Calculated properties

optB88-vdW//rev-vdW-DF2 predicts that the reaction HF* → F* + H* on Ru(0001) precovered with 11.8 F per nm² (1.02 nm² cell) (remark: not checked against measurements; an adsorbed state may be short-lived) has a reaction energy E_rxn, non-interacting separate adsorbates of 1.18 eV. RPBE ΔSCF on r2SCAN+rVV10 geometries predicts that a surface Ta atom (bonded to 3 N, and to Mo of the adsorbate; level with the adsorbate-free surface's top heavy atom) beside reacted MoCl5 (split into Cl2Mo (on Ta) and 3 × Cl (on Ta)) on bare θ-TaN(0001), ending in Ta (at a coverage of 1.12/nm²) (remark: its lab check passed, but had no case like this; the surface is metastable, as it has a lower form; its calibration, in a metal, may not carry over; other products may be lower) has a binding energy of the Ta 4f7/2 photoemission line (zero at the Fermi level, calibrated using one measured line) of 22.23 eV. LDA on r2SCAN+rVV10 geometries gives a substrate-free Hf0.5Zr0.5O2 film 8 cation layers thick, cut parallel to the (011) plane of the antipolar Pbca crystal (indexed using lattice parameters 10.0, 5.2 and 5.1 Å, alternating planes of hafnium and zirconium, uptake of 6 H2O per 73 Å² cell on each face) (remark: the same calculation in r2SCAN+rVV10 missed its lab check) an E_surf (mean of both faces, relative to the crystal and free H2O at 0 K) of -0.5 J m-2 and an adsorption energy per H2O relative to the bare film (negative if favorable) of -1.872 eV. one-shot HSE06 on r2SCAN+rVV10 orbitals and geometries gives a free-standing (-111) film of 6 cation layers cut from monoclinic (P21/c) ZrO2 (bare, doped with 2 Y for Zr and 1 O vacancy per 44 Å² cell, dopants in the second cation layer) (remark: not checked against measurements; includes a move of the O vacancy to the surface) an E_sol vs. Y2O3 (bixbyite, consumed) and ZrO2 (monoclinic, released) of 0.182 eV per Y. optB86b-vdW on r2SCAN geometries predicts that interstitial iron diffusion in moly disilicide in I4/mmm, #139 (remark: not checked against measurements) has an activation energy for migration within the (001) plane of 2.54 eV and an Em (3D) of 2.58 eV. r2SCAN+rVV10 on rev-vdW-DF2 geometries predicts that an ordered monolayer of the phosphonic acid C11H25O3P (R-PO(OH)2 → RPO3H* + H*, R = undecyl, H* on a surface anion) on bare AlN(10-10) (remark: not checked against measurements; a small difference, which magnifies errors; at one density or more, protons moved, so the layer isn't quite the equation's product) has an energy change per molecule added on taking the packing density from 2.59 to 3.24 per nm² (negative if energy is released) of -8.5 eV. HSE06 (relaxed in HSE06) gives amorphous Ga2O3 after uptake of one water molecule (molecular, or dissociative to give two OH) (at a site beside a void where it rests at charge 0 as two hydroxyls, with O bonded to Ga at 1.82 Å, Ga at 2.08 Å, and O bonded to Ga at 1.88 Å, Ga at 1.98 Å, Fermi level at the conduction band minimum, against water vapour) (remark: a learned potential made the glass; not checked against measurements, and a related check on crystals missed; without dispersion; one site in one model) an energy of formation for charge state 0 of -1.30 eV. r2SCAN+rVV10 predicts that the reaction O-H* + BCl3 + MeNH2 → O-BCl2* + MeNH2·HCl (first ligand exchange) on α-cristobalite SiO2(101) slab with 4.9 single Si–OH groups per square nanometer of surface (periodic cell with a 1.63 nm² cross section) (remark: not checked against measurements) has a pre-reaction co-adsorption energy of both molecules, negative if bound of -2.27 eV, an overall reaction energy ΔE (isolated reactants → isolated products) of -1.24 eV, a ΔE (separated reactants → adsorbed products, before desorption) of -2.61 eV and a ΔE_des (gaseous product) of 1.37 eV. r2SCAN predicts that an extra Hf atom in amorphous Ru50Ti50 (relaxed from the largest voids, mean over sites) (remark: a learned potential made the glass) has a net Bader charge on Hf at the saddle point of the lowest-barrier jump of 1.21 e, an atoms-in-molecules (AIM) volume of Hf at the saddle of the easiest diffusion jump of 15.0 Å³, a local magnetic moment of Hf at the transition state of the lowest-barrier jump of 0 μB and a shortest interatomic distance to Hf at the saddle point of the minimum-barrier jump of 2.52 Å. rev-vdW-DF2//r2SCAN+rVV10 predicts that the reaction WF6 → WF5* + F* (dissociative adsorption) on adsorbate-free Nb(110) (1.23 nm² slab cell) (remark: r2SCAN+rVV10 missed its lab check on barriers; a structure isn't fully relaxed; other bonds change too) has a ΔE‡ (from the start of the path) of 0.05 eV, an energy of the transition state above the separated reactants of -2.41 eV and an activation energy of the reverse reaction of 2.21 eV. LAK on r2SCAN geometries predicts that Mn-doped In2O3 (Ia-3, 9.5×10²⁰ cm⁻³, 3.12% of In sites substituted) (r2SCAN cell dimensions of the dopant-free crystal, periodic neutral dopants on 6-coordinate sites with O ligands, local point group 2, spin-orbit effects excluded) (remark: not checked against measurements; another form is close in energy, and other methods may prefer it) has a calculated average energy above EV of the second-lowest majority-spin defect band in the gap of 1.04 eV, a calculated bottom of the second-lowest majority-spin impurity band in the gap above the valence band edge of 1.02 eV, a calculated maximum energy of the second-lowest majority-spin in-gap impurity band above the VBM of 1.05 eV, an occupation fraction of the 2nd-lowest majority-spin gap-state band of 100 %, a Mn site projection of the second-lowest spin-majority in-gap defect band of 50 % and a site-projected weight on the neighbors of Mn (second in-gap impurity band from the bottom, majority spin) of 39 %. binary-encounter-Bethe (BEB) theory on G0W0 levels//ωB97X-D3(BJ) predicts that gaseous CMe2 (name: dimethylcarbon) (remark: not checked against measurements; a ground state's spin is unsure) has a σ_ion (total, electron impact, 10 eV) of 0.290 Å², a σ_ion (total, electron impact, 12 eV) of 0.661 Å², a σ_ion (total, electron impact, 15 eV) of 1.34 Å², a σ_ion (total, electron impact, 20 eV) of 3.24 Å², a σ_ion (total, electron impact, 30 eV) of 6.05 Å² and a σ_ion (total, electron impact, 50 eV) of 8.28 Å². PBEsol on rescaled r2SCAN geometries gives B trapped at a vacancy of Si in Ni2Si in Pnma (B next to 9 Ni) (remark: not checked against measurements) a binding energy Eb between the vacancy and the B interstitial (zero-point vibrations omitted, positive if binding is favourable) of 3.04 eV and a trapping energy of interstitial boron at the vacancy (positive if trapping is favourable, including r2SCAN zero-point energy) of 3.09 eV. r2SCAN+rVV10 gives a neutral Mg atom on In's site in clean InSb(110) surface (1.80 nm² slab cell) (remark: this method missed its lab check) a surface segregation energy from the 6th atomic layer, negative if favorable of 0.09 eV, an E_seg (layer 6 → layer 2), negative if favorable of 0.03 eV, a segregation energy from the 6th to the 3rd atomic layer, negative if favorable of 0.02 eV and an E_seg, 6th → 4th layer (negative if favorable) of -0.01 eV. ωB97X-D3(BJ) predicts that the transition state of the gas-phase reaction CoCp2 + SiF(OSiH3)3 → CoCpF + Si(OSiH3)3(cyclo[CHCHCHCHCH]) (doublet path; second reactant: a molecular model of a fluoride; surface modeled: silica) (remark: spin-contaminated) has an imaginary frequency ν‡ (absolute value) of 186 cm⁻¹, an overall charge on the first reactant's atoms by Hirshfeld (stockholder) partitioning of 0.16 e and a total spin population on the atoms of the first reactant of 0.98. PBEsol gives P on Mo at the coincident-site interface of tetragonal MoSi2 (110) and β Si3N4 (0001) (one solute atom per 0.53 nm², with Si3N4 strained 3.1% and 2.8% to fit a 3:1 surface-cell match at 29.9° rotation) (remark: the same calculation in r2SCAN missed its lab check; an idealized interface, with no sites tried inside the Si3N4; the fracture surfaces are metastable) a Δ(2γ_int) per solute atom in the Rice-Wang model, solute on the MoSi2 fracture surface (negative = embrittling) of 0.04 eV.